Task: estimate the optB88-vdW result for GeSi5N8 (space group I-4) (+4.5% biaxial strain in the (100) plane, other dimensions held) (remark: doubtful).
Answer: hole mass (harmonic mean over directions) 1.462 m_e

Task: estimate the LDA result for MgZnO2 (space group R3m) (remark: doubtful).
Answer: hole mass (harmonic mean over directions) 0.744 m_e